First-principles data

Ag5UCl12 in P-1 / r²SCAN+rVV10 / net moment: 0.17 μB/atom
KLi₆ZrO₆ (potassium lithium zirconium oxide) in R-3m / r2SCAN meta-GGA / net moment: 0.07 μB/atom
Co-Ir compound CoIr₃ in I4/mmm / r2SCAN meta-GGA / net moment: 0.66 μB/atom
Ti5Si2Bi in I4/mcm / r2SCAN meta-GGA / net moment: 0.00 μB/atom
La11Fe4Ga9 in Cmmm / r2SCAN meta-GGA / net moment: 0.00 μB/atom
K2CaPu3O12 in C2/m / r2SCAN meta-GGA / net moment: 0.22 μB/atom
K3CeU3Te8 in R-3m / r²SCAN+rVV10 / net moment: 0.60 μB/atom
V-Ni compound V₇Ni in Im-3m / r2SCAN meta-GGA / net moment: 0.00 μB/atom
Mn₂CrSe₃S in Cm / r2SCAN meta-GGA / net moment: 0.00 μB/atom
La-Co-Ir compound La₈CoIr₃ in R-3m / r²SCAN+rVV10 / net moment: 0.11 μB/atom
Na4CuO3 in Cc / r2SCAN meta-GGA / net moment: 0.12 μB/atom
RhS2 in Pa-3 / r2SCAN meta-GGA / net moment: 0.00 μB/atom
Sr-Ni-Rh compound Sr₂NiRh₃ in R-3m / r2SCAN meta-GGA / net moment: 0.02 μB/atom
Fe-Pd-Ag compound FePd₅Ag₂ in I4/mmm / r2SCAN meta-GGA / net moment: 0.00 μB/atom
MnHf₄N₅ (manganese hafnium nitride) in I4/m / r2SCAN meta-GGA / net moment: 0.00 μB/atom
Y-Sc-Mg compound Y₅ScMg₄ in P4/mmm / r2SCAN meta-GGA / net moment: 0.00 μB/atom